With PBEsol on HSE06 geometries, we obtain for the Al-Ti pair (Al_Si–Ti_Hf) in hafnon (HfSiO₄) (charge +1, spin 1, about C1 symmetry, nucleus: Ti with 8 O at 1.94 to 2.35 Å, part of the defect, 4.49 Å from the atom with the most spin) a spin-up minus spin-down electron count in the atom's Voronoi cell of -0.029 electrons.
Calculations on the Ca-Cl pair (Ca_Zr–Cl_O) in monoclinic ZrO₂ (space group P2₁/c) (charge -2, spin 1/2, on the O site with 3 Zr at a mean 2.09 Å, about C1 symmetry, nucleus: Zr with 7 O at 2.07 to 2.29 Å, 3.11 Å from the atom with the most spin) with r2SCAN on HSE06 geometries yield a spin-up minus spin-down electron count in the atom's Voronoi cell of 0.186 electrons.
With PBEsol on HSE06 geometries, we obtain for Zr on Hf's site next to Zr on Hf's site in HfO2 (space group Pca21) (charge -1, spin 1/2, about C1 symmetry, nucleus: Hf with 7 O at 2.04 to 2.27 Å, 3.52 Å from the atom with the most spin) (remark: the electron may be partly the host's own) a spin-up minus spin-down electron count in the atom's Voronoi cell of 0.003 electrons.
With r2SCAN on HSE06 geometries, we obtain for the Au-Se pair (Au_Si–Se_Si) in Si (charge +2, spin 1/2, about Cs symmetry, nucleus: Si with 4 Si at 2.34 to 2.37 Å, 6.08 Å from the atom with the most spin, mean of 2 alike) a spin-up minus spin-down electron count in the atom's Voronoi cell of 0.034 electrons.
With r2SCAN on HSE06 geometries, we obtain for Ir at an interstitial site in beta-Si₃N₄ (charge -2, spin 1/2, about C3h symmetry, nucleus: Ir with 3 Si at 2.45 Å and 3 N at 2.57 Å, part of the defect and with the most spin) (remark: this charge is never the stable one) a spin-up minus spin-down electron count in the atom's Voronoi cell of 0.363 electrons.
Calculations on vanadium incorporated on the Si sublattice in 4H-SiC (space group P6₃mc) (4H polytype, charge 0, spin 1/2, on the quasi-cubic site of Si, about Cs symmetry, nucleus: Si with 4 C at 1.87 to 1.90 Å, 3.07 Å from the atom with the most spin, mean of 2 alike) with HSE06 yield a spin-up minus spin-down electron count in the atom's Voronoi cell of 0.007 electrons, an integrated s spin density inside the atomic PAW sphere of 0.003 electrons and a l = 1 component of the spin population in the atom's PAW sphere of 0.004 electrons.
Calculations on the La-Y pair (La_Al–Y_Al) in corundum (Al₂O₃) (charge -1, spin 1/2, about C1 symmetry, nucleus: La with 9 O at 2.18 to 3.06 Å, part of the defect, 3.37 Å from the atom with the most spin) with HSE06 yield a spin-up minus spin-down electron count in the atom's Voronoi cell of 0.229 electrons, an integrated s spin density inside the atomic PAW sphere of 0.004 electrons, a l = 1 component of the spin population in the atom's PAW sphere of 0.007 electrons, a d-orbital spin population in the atom's PAW sphere of 0.138 electrons and a f-electron spin density integrated over the atomic PAW sphere of 0.046 electrons.
Calculations on the Te-vacancy pair (Te_P–V_Ga) in GaP (charge +1, spin 3/2, about C3v symmetry, nucleus: Ga with 4 P at 2.35 to 2.36 Å, 2.35 Å from the atom with the most spin, mean of 6 alike) with DD-PBE0 on HSE06 geometries (remark: the ground state is unsure) yield a spin-up minus spin-down electron count in the atom's Voronoi cell of 0.009 electrons.
Calculations on the Al-Sn pair (Al_C–Sn_C) in C (space group Fd3̄m) (charge 0, spin 1/2, about Cs symmetry, nucleus: C with 4 C at 1.50 to 1.55 Å, 4.33 Å from the atom with the most spin, mean of 2 alike) with r2SCAN on HSE06 geometries yield a spin-up minus spin-down electron count in the atom's Voronoi cell of 0.016 electrons.
With HSE06, we obtain for Ta incorporated on the Si sublattice in zinc blende Si₀.₅Ge₀.₅ (an ordered alloy, charge 0, spin 1/2, about D2d symmetry, nucleus: Si with 4 Ge at 2.40 Å, 3.95 Å from the atom with the most spin, mean of 4 alike) a spin-up minus spin-down electron count in the atom's Voronoi cell of -0.001 electrons and a l = 1 component of the spin population in the atom's PAW sphere of -0.001 electrons.
Calculations on Zn incorporated on the La sublattice in hexagonal La₂O₃ (charge +1, spin 1, about Cs symmetry, nucleus: La with 7 O at 2.30 to 2.70 Å, 2.7 Å from the atom with the most spin, mean of 2 alike) with r2SCAN on HSE06 geometries (remark: a lower, rearranged state exists) yield a spin-up minus spin-down electron count in the atom's Voronoi cell of 0.010 electrons.
Calculations on Hf incorporated on the Y sublattice in bixbyite Y₂O₃ (charge 0, spin 1/2, on the Y site with 6 O at a mean 2.28 Å, about C1 symmetry, nucleus: Y with 6 O at 2.23 to 2.43 Å, with the most spin) with PBEsol on HSE06 geometries yield a spin-up minus spin-down electron count in the atom's Voronoi cell of 0.148 electrons.
With PBEsol on HSE06 geometries, we obtain for the Te-vacancy pair (Te_As–V_Ga) in GaAs (charge 0, spin 1, about C3v symmetry, nucleus: Ga with 4 As at 2.45 to 2.48 Å, 2.46 Å from the atom with the most spin, mean of 6 alike) (remark: the ground state is unsure; probably depends on the cell's size) a spin-up minus spin-down electron count in the atom's Voronoi cell of 0.023 electrons.
With DD-PBE0 on HSE06 geometries, we obtain for W on Hf's site in HfZrO4 (space group Pc) (polar orthorhombic phase, Hf and Zr in alternate (001) planes, charge +1, spin 1/2, about C1 symmetry, nucleus: Zr with 7 O at 2.02 to 2.27 Å, 3.42 Å from the atom with the most spin) a spin-up minus spin-down electron count in the atom's Voronoi cell of 0.007 electrons.
With r2SCAN on HSE06 geometries, we obtain for the As-F pair (As_Ge–F_O) in rutile GeO₂ (charge +1, spin 1/2, about Cs symmetry, nucleus: F with 2 Ge at 1.92 to 1.98 Å, part of the defect, 2.25 Å from the atom with the most spin) (remark: this charge is never the stable one) a spin-up minus spin-down electron count in the atom's Voronoi cell of 0.063 electrons.
With r2SCAN on HSE06 geometries, we obtain for Ir incorporated on the Si sublattice in α-quartz SiO₂ (space group P3₂21) (charge -2, spin 1/2, about C1 symmetry, nucleus: Si with 4 O at 1.58 to 1.65 Å, 2.96 Å from the atom with the most spin) a spin-up minus spin-down electron count in the atom's Voronoi cell of -0.002 electrons.
With r2SCAN on HSE06 geometries, we obtain for the F-Zn pair (F_N–Zn_Ga) in GaN (charge 0, spin 1/2, about C1 symmetry, nucleus: F with 2 Ga at 1.98 to 1.99 Å and 1 Zn at 2.20 Å, part of the defect, 2.64 Å from the atom with the most spin) (remark: this charge is never the stable one) a spin-up minus spin-down electron count in the atom's Voronoi cell of 0.121 electrons.
Calculations on the Hf-Zn pair (Hf_Al–Zn_Al) in AlN (charge -1, spin 1/2, about Cs symmetry, nucleus: Zn with 4 N at 2.00 to 2.05 Å, part of the defect, 3.05 Å from the atom with the most spin) with PBEsol on HSE06 geometries yield a spin-up minus spin-down electron count in the atom's Voronoi cell of 0.002 electrons.
Calculations on the Bi-S pair (Bi_Ge–S_Ge) in Ge (at the measured lattice, charge 0, spin 1/2, about Cs symmetry, nucleus: Bi with 3 Ge at 2.69 to 2.72 Å, part of the defect, 3.58 Å from the atom with the most spin) with DD-PBE0 on HSE06 geometries (remark: this charge is never the stable one; sensitive to the k-mesh) yield a spin-up minus spin-down electron count in the atom's Voronoi cell of 0.021 electrons.
With r2SCAN on HSE06 geometries, we obtain for the In-In pair (In_Sn–In_Sn) in rutile SnO₂ (space group P4₂/mnm) (charge 0, spin 1, about Cs symmetry, nucleus: Sn with 6 O at 2.01 to 2.18 Å, 3.96 Å from the atom with the most spin) a spin-up minus spin-down electron count in the atom's Voronoi cell of -0.008 electrons.